Calculated properties

HSE06 (relaxed in HSE06) run on F on O's site in amorphous In-Ga-Zn oxide (In:Ga:Zn = 2:2:1), at an O site originally bonded to In at 2.05 Å, In at 2.13 Å, In at 2.16 Å, Fermi level at the conduction band minimum, against ½F2 and ½O2 (remark: a learned potential made the glass; not checked against measurements; one site in one model) finished: defect formation energy, q = +1 = -0.82 eV, defect formation energy, q = -1 = -0.34 eV
rev-vdW-DF2 run on adlayer of NH on Al-terminated γ-TiAl(110), slab cell with a surface area of 1.37 nm² finished: eΦ at an adsorbate coverage of 0.7 per nm² = 4.12 eV, average Bader charge per adsorbate at a coverage of 0.7 nm⁻² = -1.52 e, eΦ at an adsorbate coverage of 2.2 per nm² = 3.85 eV, average Bader charge per adsorbate at a coverage of 2.2 nm⁻² = -1.54 e, eΦ at an adsorbate coverage of 4.4 per nm² = 3.44 eV, eΦ at an adsorbate coverage of 6.6 per nm² = 3.16 eV
r2SCAN-D4//ωB97X-D3(BJ) run on gas-phase dissociative electron attachment e⁻ + Al(iBu)Cl2 → AlCl2⁻ + iBu (remark: not checked against measurements) finished: E_th (thermochemical, 0 K) = 1.03 eV
HSE06 at r2SCAN's lattice run on bixbyite In2O3 (space group Ia-3), C on O's site next to Zn on In's site, charge +3, C1 symmetry, local vibrational mode: the 2nd highest of 3 (remark: its lab check passed, but had no case like this) finished: vibrational frequency in the harmonic approximation = 1365 1/cm
r2SCAN+rVV10//rev-vdW-DF2 run on reaction Mo((CH3)3CNH)((CH3)3CN)(NH)* → Mo((CH3)3CNH2)((CH3)3CN)N* on Mo/N-terminated β-Mo2N(001) (remark: this method puts whole depositions too far uphill) finished: reaction energy relative to isolated adsorbed species, without coadsorbate interactions = 0.78 eV
harmonic transition-state theory on optB88-vdW//rev-vdW-DF2 run on SiBrCl2* → SiBrCl* + Cl* on the Si-terminated tetragonal MoSi2(112) surface (remark: the same calculation in rev-vdW-DF2 missed its lab check on barriers; the saddle is mainly another motion than the bond's breaking) finished: decadic logarithm of the forward rate coefficient in s⁻¹ at 200 °C = 9.1, decadic logarithm of the forward rate coefficient in s⁻¹ at 300 °C = 9.7, decadic logarithm of the forward rate coefficient in s⁻¹ at 400 °C = 10.0, 300 °C reverse rate constant per site at unit coverages, log10(k/s⁻¹) = 7.1
scalar-relativistic ωB97M-V run on isolated neutral B–C diatomic system, lowest state found, referenced to the free atoms (remark: not checked against measurements) finished: E_int at R = 0.6 Å = 59.06 eV, E_int at R = 0.7 Å = 36.02 eV, E_int at R = 0.8 Å = 20.13 eV, E_int at R = 0.9 Å = 9.640 eV, E_int at R = 1 Å = 3.452 eV, E_int at R = 1.1 Å = -0.474 eV
ωB97M-V//ωB97X-D3(BJ) run on gas-phase dissociative electron attachment e⁻ + IrCp(C2H4)2 → Ir(C2H4)2 + Cp⁻ (remark: not checked against measurements) finished: E_th (thermochemical, 0 K) = 1.94 eV
transition-state theory on HSE06-D3(BJ)//r2SCAN+rVV10 run on hydrogen-terminated Si(001)-2×1 surface with one phosphorus atom just beneath the reaction site, reaction PH3(g) + H* → PH2* + H2(g) (exchange with a surface group; the two bonds swap partners) at a surface Si atom, in-plane supercell area 2.36 nm² (remark: not checked against measurements; its electronic state is in doubt) finished: lg(r/s⁻¹) per free surface site, gas → TS, 1 Torr, 400 °C = -9.6, lg(r/s⁻¹) per free surface site, gas → TS, 1 Torr, 600 °C = -6.5, lg(r/s⁻¹) per free surface site, gas → TS, 1 Torr, 800 °C = -4.5, lg(r/s⁻¹) per free surface site, gas → TS, 1 Torr, 1000 °C = -3.1, log10[k(400 °C)/s⁻¹], starting from the adsorbed state = -2.2, log10[k(600 °C)/s⁻¹], starting from the adsorbed state = 1.2
r2SCAN+rVV10 run on clean W(110) surface, surface W atom (bonded to 10 W, and to 2 O of the adsorbate; 0.1 Å above the adsorbate-free surface's top heavy atom) beside reacted O2 (split into 2 × O (on W)), surface concentration Γ = 0.88 nm⁻² (remark: other products may be lower) finished: minimum W–W bond length = 2.69 Å, length of the longest tungsten–tungsten bond = 3.19 Å, shortest W–O_ads bond distance = 2.05 Å, distance from W to its farthest bonded O neighbour in the adsorbate = 2.08 Å
HSE06 on r2SCAN geometries run on amorphous Ga-Zn mixed oxide with a molar Ga-to-Zn ratio of 5:1, O atom (bonded to 3 Ga at 1.88 to 1.97 Å), quenched, defect-free, sample ID 1 (remark: such values missed their lab check; a learned potential made the glass) finished: ¹⁷O quadrupolar coupling constant C_Q = 5.05 MHz
r2SCAN-D4//ωB97X-D3(BJ) run on gas-phase dissociation HiPr-amd → iPr-amd + H, parent molecule: N,N'-diisopropylacetamidine (remark: not checked against measurements) finished: bond dissociation energy at 0 K = 3.85 eV